Task: estimate the r2SCAN-D4//ωB97X-D3(BJ) result for gaseous RhF(NH2)⁺ (triplet, cation of: amidofluororhodium) (remark: the singlet is spin-contaminated, so the true gap may differ much; a ground state's spin is unsure).
Answer: E(singlet) − E(triplet) 0.12 eV

Q: What does r2SCAN + transition-state theory with r2SCAN vibrations give for Al vacancy in Al3Ni [Pnma] (remark: this method missed its lab check on diffusion in compounds)?
A: The log10 of the defect diffusion coefficient along the b axis in cm²/s at 300 °C is -7.2.

Task: estimate the optB88-vdW//rev-vdW-DF2 result for B–hfac bond cleavage on Ru(0001) (BOC(CF3)(CHC(CF3)(O))* → hfac* + B*) (hfac: hexafluoroacetylacetonate) (remark: the same calculation in rev-vdW-DF2 missed its lab check; the barrier may be too low, as DFT didn't follow the whole path).
Answer: energy barrier for the surface reaction from the adsorbed initial state 1.18 eV

Task: estimate the rev-vdW-DF2 result for AlH3(ads) → AlH2(ads) + H(ads) on the W(110) surface (remark: this method puts whole depositions too far uphill).
Answer: ΔEr (each adsorbed species calculated separately) -0.17 eV

Q: What does harmonic transition-state theory on optB88-vdW//rev-vdW-DF2 give for CH2CHCCH(ads) → CHCHCCH(ads) + H(ads) on the Mo(110) surface (remark: the same calculation in rev-vdW-DF2 missed its lab check on barriers)?
A: The base-10 logarithm of the forward reaction rate constant in s⁻¹ at 200 °C is 8.7, the base-10 logarithm of the forward reaction rate constant in s⁻¹ at 300 °C is 9.6, the base-10 logarithm of the forward reaction rate constant in s⁻¹ at 400 °C is 10.1, the base-10 logarithm of the per-site reverse rate constant in s⁻¹ at 300 °C and unit coverages is 5.7 and the log10 γ at 300 °C, γ = reaction probability per gas-surface collision is 0.0.

Q: What does r2SCAN-D4//ωB97X-D3(BJ) give for the gas-phase dissociative electron attachment e⁻ + Sn(SiMe3)Cl3 → SnCl3 + SiMe3⁻ (remark: not checked against measurements)?
A: The thermochemical threshold Eth(0 K) is 2.20 eV.

Q: What does LAK ΔSCF on r2SCAN geometries give for an O atom (neighbours Ga at 1.85 Å (which has 4 O), In at 2.11 Å (4 O), In at 2.12 Å (5 O); 3.86 Å from the defect) at an O vacancy holding one H (charge +1; as H on metal; the missing O was bonded to 2 In and 1 Ga; nearest metals In at 2.0 Å, In at 2.2 Å, Ga at 2.9 Å, Ga at 3.1 Å and Zn at 3.2 Å) in low-density amorphous structure of InGaZnO4 at 5.53 grams per cubic centimetre (remark: not checked against measurements; a learned potential made the glass; without the cell's charged background, about 0.2 eV higher per unit of positive charge)?
A: The ΔEB(O 1s) with respect to the pristine-film O average is 0.11 eV.

Task: estimate the optB88-vdW//rev-vdW-DF2 result for SiCl2I* dissociation to SiClI* and Cl* on Mo/Si-terminated t-MoSi2(110) (remark: the same calculation in rev-vdW-DF2 missed its lab check).
Answer: energy barrier for the surface reaction from the adsorbed initial state 0.07 eV

Task: estimate the r2SCAN molecular dynamics result for the recoil ejection of O from the surface of α-cristobalite SiO2(101) with 4.9 Si-CH3 per nm² (O bonded to 2 Si atoms of the slab and 2.45 Å lower than the highest atom, initial velocity along the outward normal, 1.63 nm² supercell, T = 0 K) (remark: not checked against measurements).
Answer: threshold recoil energy 11.6 eV and threshold recoil energy / frozen-atom removal energy 1.22

Q: What does binary-encounter-Bethe (BEB) theory on Hartree-Fock orbitals with an ωB97M-V threshold give for gaseous GaF2(OH) (name: difluoro(hydroxo)gallium) (remark: not checked against measurements)?
A: The total electron-impact ionization cross section at 200 eV is 5.62 Å², the total electron-impact ionization cross section at 500 eV is 3.86 Å² and the total electron-impact ionization cross section at 1000 eV is 2.53 Å².

Q: What does LAK ΔSCF on r2SCAN geometries give for a random atom in amorphous In-Ga-Zn-O (In:Ga:Zn = 3:1:1) (pristine) (remark: not checked against measurements; a learned potential made the glass)?
A: The mean shift in In 3d core-electron binding energy (ΔCEBE) across 8 sites, measured from the indium average in the defect-free film is 0.00 eV, the In 3d core-level shift (CLS) from the mean In 3d BE of the defect-free film, minimum across 8 sites is -0.38 eV, the In 3d core-level binding energy shift relative to the In average in the defect-free film (maximum over 8 sites) is 0.45 eV, the dispersion (1 s.d.) of indium 3d core-level shifts among 8 sites is 0.29 eV, the ΔEB(In 3d) relative to the In average in the defect-free film (mean of the 4 sites coordinated to 5 O) is 0.15 eV and the ΔEB(In 3d) relative to the In average in the defect-free film (mean of the 4 sites coordinated to 6 O) is -0.14 eV.

Task: estimate the transition-state theory on HSE06-D3(BJ)//r2SCAN+rVV10 result for the reaction aniline → NHPh* + H* (by N-H scission, opening one of the surface's Si-N bonds) on β-Si3N4(0001) covered with Cl (6.0 nm⁻²) and NH (6.0 nm⁻²) (at a gas pressure of 10 Pa, in a 1.50 nm² simulation cell) (remark: r2SCAN+rVV10 missed its lab check on sticking probabilities; a higher saddle may lie on the way; with estimated vibrations).
Answer: log10 of the rate constant from the adsorbed state in s⁻¹ at 250 °C -15.9

Task: estimate the LAK on r2SCAN geometries result for an O atom (bonded to 4 Ga at 1.91 to 2.13 Å) in amorphous Ga-Zn oxide (Ga:Zn = 5:1) (defect-free, quenched sample 1) (remark: such values missed their lab check; a learned potential made the glass).
Answer: oxygen-17 quadrupolar coupling C_Q 1.41 MHz

Q: What does PBE0-D3(BJ)//ωB97X-D3(BJ) give for Cl atom loss from gaseous SiClBrI2 to form SiBrI2 (remark: not checked against measurements)?
A: The D_0 is 4.24 eV.

Task: estimate the r2SCAN result for polar orthorhombic (Pca21) HfO2 with Gd on 6.25% of the cation sites and Ta on 6.25% of the cation sites (at zero stress, one Hf28Gd2Ta2O64 SQS realization, spatially uniform switching, roles of polar and spacer layers exchanged) (remark: not checked against measurements).
Answer: energy of the switched state referenced to the as-built state, dopants staying on the same sites -2.3 meV per formula unit and Ps along c (ΔP/2) 51.5 μC/cm2

Task: estimate the CCSD(T)//ωB97X-D3(BJ) result for the gas-phase dissociative electron attachment e⁻ + TaCl2Br → TaClBr + Cl⁻ (remark: not checked against measurements; a ground state's spin is unsure).
Answer: thermochemical threshold Eth(0 K) 1.14 eV

Q: What does transition-state theory on r2SCAN-D4//PBE0-D3(BJ) give for the gas-phase reaction Mo(NMe2)4 → MoH(NMe2)3 + MeN=CH2 (remark: not checked against measurements; the saddle lies below the separated products; a ground state's spin is unsure; the products need a change of spin)?
A: The log10(k∞/s⁻¹) at 200 °C is 2.3, the log10(k∞/s⁻¹) at 300 °C is 4.7 and the log10(k∞/s⁻¹) at 400 °C is 6.1.

Q: What does r2SCAN give for a Ga atom (bonded to 4 O and 1 H; to 5 O without the defect; 2.17 Å from the defect) at interstitial H (charge -1; as H on metal; nearest metals Ga at 1.6 Å, Ga at 2.2 Å, Ga at 2.5 Å, Ga at 2.6 Å and Ga at 3.2 Å) in non-crystalline Ga2O3 (remark: such values missed their lab check; a learned potential made the glass; usually not the lowest form at this charge; includes a lasting rearrangement of the glass)?
A: The ⁷¹Ga C_Q is 19.4 MHz and the EFG tensor asymmetry is 0.47.

Task: estimate the TASK result for a vacant O site with 2 of the surrounding O atoms replaced by 2 N near the SiO2/InGaZnO4 interface (both amorphous, model 2) (2.3 Å deep in a-InGaZnO4, measured from interface 1) (remark: one site in one model; a metastable level in HSE06; the glass itself may hold the carrier; includes a wider rearrangement of the stack; an unsure charge correction; its depth differs with its charge; the same calculation in HSE06 missed its lab check).
Answer: (+3/+2) charge transition level above the a-InGaZnO4 VBM 1.64 eV

Q: What does r2SCAN + T-matrix and Boltzmann transport give for the nitrogen monovacancy (V_N) in wurtzite indium nitride (defects of charge +3, no scattering by free electrons or holes, mean over crystal directions) (remark: this method missed its lab check on dopants that give free carriers; the defect's scattering is probably a little low; a lower structure may have been missed; this charge state may not be the stable one)?
A: The 300 K lattice thermal conductivity at a defect density of 1E17 cm-3 is 117 W m⁻¹ K⁻¹, the phonon thermal conductivity at room temperature and a defect density of 1 × 10¹⁸ cm⁻³ is 112 W m⁻¹ K⁻¹, the κph (T = 300 K, n_def = 1 × 10¹⁹ cm⁻³) is 87.5 W m⁻¹ K⁻¹, the phononic thermal conductivity at room temperature with 1 × 10²⁰ defects per cubic centimeter is 39.7 W m⁻¹ K⁻¹ and the κ_lat(300 K) at a defect concentration of 1×10²¹ cm⁻³ is 12.0 W m⁻¹ K⁻¹.

Task: estimate the HSE06 result for interstitial H in a stack of orthorhombic Hf0.5Zr0.5O2 between W(001) electrodes with 6.0 more O per nm² (at interface 2, 0.9 Å away from the last atomic plane of the electrode, 7.5×10¹³ cm⁻²) (remark: one site in one model; only its sign was checked against measurements).
Answer: ΔSBH for electrons (positive = increase in effective work function) 0.11 eV

Task: estimate the PBE0-D3(BJ)/SMD//B3LYP-D4 with no outer waters result for the aqueous conversion of [BiCl2(OH)(H2O)2] (distorted square pyramidal, singlet) to [BiCl2(OH)] (trigonal pyramidal, singlet) (balanced with H2O(l)) (remark: not checked against measurements).
Answer: change in standard Gibbs free energy at 25 °C -4.9 kJ mol⁻¹

Task: estimate the harmonic transition-state theory on optB88-vdW//rev-vdW-DF2 result for the bond-breaking step N2H4* → NH2NH* + hydrogen adatom on iridium (111) with a preadsorbed NH density of 3.9 nm⁻² (supercell area of 1.03 nm²) (remark: the same calculation in rev-vdW-DF2 missed its lab check on clean surfaces' barriers; the layer has a lower arrangement that the search missed; the search may have missed a lower arrangement of the layer; any barrier to entering the layer is left out).
Answer: log10 of the reactive sticking coefficient at 300 °C, neglecting site blocking by the layer -0.2

Q: What does r2SCAN give for D022 Al3Hf(112) with one adsorbed N atom per cell (116 Å² surface cell) (remark: not checked against measurements)?
A: The k∥-conserving fraction of electron reflection is 0.49 and the fraction of electrons undergoing interband reflection is 0.26.

Q: What does transition-state theory on r2SCAN+rVV10 give for the reaction O-H* + Hf(OtBu)4 → O-Hf(OtBu)3* + tBuOH (Hf(OtBu)4 = tetrakis(tert-butoxo)hafnium) at a full inhibitor layer of acetic acid (bound by AcOH + OH* → C2H3O2* + H2O; 6.7 per nm²), less one molecule per cell, on amorphous HfO2 with 6.7 OH per nm² (1.19 nm² cell, gas at 10 Pa) (remark: not checked against measurements; a higher saddle may lie on the way; a surface atom is drawn up, over an unknown barrier; an unconfirmed saddle; one patch of a glass that a learned potential made; with estimated vibrations)?
A: The log10 kr (reverse reaction, kr in s⁻¹) at 250 °C is 10.2 and the log10 of the reaction probability per impingement at T = 250 °C is -10.7.

Task: estimate the r2SCAN result for sulfur at the commensurate interface between Cu(111) and the Ta-terminated (0001) surface of trigonal Ta2N (solute at an Cu site, 3.2 Å from the interface plane, 0.72 nm² of interface per solute atom, matching 13:9 surface unit cells, rotated 13.9°, Ta2N at -1.2% and -1.2% strain) (remark: not checked against measurements; an idealized interface, with no sites tried inside the Ta2N).
Answer: segregation energy relative to a substitutional site in bulk Cu (negative = favorable segregation) -0.23 eV

Q: What does PBE0-D3(BJ)//ωB97X-D3(BJ) give for the gas-phase dissociative ionization e⁻ + S2Cl2 → SSCl⁺ + Cl + 2 e⁻ (parent molecule: disulfur dichloride) (remark: not checked against measurements)?
A: The thermochemical threshold Eth(0 K) is 11.37 eV.

Q: What does RPBE give for a single Co adatom at a triangular-microfacet step edge (B step) on the (111) face of Cu (remark: the same calculation in r2SCAN+rVV10 missed its lab check on barriers)?
A: The diffusion barrier for hops on the terrace above the step is 0.044 eV, the hopping activation energy along the base of the step is 0.310 eV, the interlayer hopping barrier Ea, upper step edge → lower terrace is 0.506 eV, the Ehrlich–Schwöbel barrier via hopping (saddle-point energy at the step minus that on the terrace) is 0.438 eV, the Eex for descent of the step (from the upper edge) is 0.116 eV and the EES (exchange), descent saddle relative to terrace saddle is 0.048 eV.

Q: What does r2SCAN+rVV10 give for the etch step F2(g) → F (on a further Si and a further Si) + F (on the site's own Si), with the surface's Si-Si parted (the first reaction of F2 near the Si-Si back bond of (*Ge)(*Si)SiF2; once the site has reacted with 1 F2; Ge in place of one of the site's Si neighbours) on dimerized Si(100)-(2×1) with one terminal Si-F bond per dimer atom (cell area 1.18 nm²)?
A: The Δμz per cell (surface with adsorbed products − initial surface, z pointing out of the surface) is -0.12 e Å.

Task: estimate the HSE06 result for interstitial H in a stack of amorphous Al2O3 between Mo(110) electrodes with 6.2 more O per nm² (1.1 Å from the electrode's outer plane at interface 1, 8.9×10¹³ per cm²) (remark: one site in one model; only its sign was checked against measurements).
Answer: ΔSBH for electrons (positive = increase in effective work function) 0.01 eV

Q: What does HSE06 give for a substitutional Pt impurity at the Si site in zinc blende SiGe (ordered alloy, lowest-energy configuration for each charge state) (remark: the same atoms are lower as another defect; the spin is unsure; not checked against measurements)?
A: The lowest principal value of the force dipole tensor at defect charge q = 0 (positive when it dilates the crystal) is -4.1 eV, the intermediate eigenvalue of the elastic dipole tensor in charge state 0 (positive for lattice expansion) is -4.1 eV and the maximum eigenvalue of the elastic dipole tensor Pij for q = 0 (positive = expansive) is 9.2 eV.

Task: estimate the ωB97X-D3(BJ) result for gaseous RuF3Cl (name: chlorotrifluororuthenium) (remark: a ground state's spin is unsure).
Answer: charge on the Ru atom from Hirshfeld population analysis (HPA) 0.89 e, Hirshfeld atomic charge of each F -0.25 e, charge on the Cl atom from Hirshfeld population analysis (HPA) -0.14 e, Hirshfeld ρs(Ru) 3.01, per-atom F Hirshfeld spin population 0.22 and Hirshfeld ρs(Cl) 0.30